According to PBE, In2Ga2AlSb5 (Imm2, #44) (+1.5% biaxial strain in the (001) plane) has a volume of 33.0 Å³/atom. According to PBEsol, RhNi4 (R-3m, #166) has a magnetic moment of 0.69 μB/atom. According to PBEsol, In3Ga2N5 (Cm, #8) has a volume of 13.7 Å³/atom. At the GFN1-xTB (tight binding) level, SnGeSi10 (Cm, #8) shows a volume of 22.8 Å³/atom. According to revPBE+D3, Zn2SSe (P-4m2, #115) (+1.6% biaxial strain in the (110) plane) (remark: without LO-TO splitting) has a highest zone-center phonon of 302 cm-1. According to PBEsol, TiTaNbC3 (P-3m1) (P-3m1 order with 0% unlike pairs) has a formation energy of -0.77 eV/atom. At the PET-MAD-S 1.6+D3(BJ) (machine-learned potential) level, WMoO4 (P-6m2, #187) shows a shear modulus (Hill average) of 59.51 GPa, a Young's modulus (Hill average) of 145.8 GPa, an elastic constant C11 of 481.9 GPa, an elastic constant C12 of 124.2 GPa, an elastic constant C13 of 1.05 GPa and an elastic constant C33 of 42.21 GPa. Experiment gives CuGaO2 (delafossite) an optical gap of 3.6 eV (direct absorption edge). At the PBE+U+D3(BJ) level, CuGaO2 (P4mm, #99) shows a computed band gap of 0.00 eV.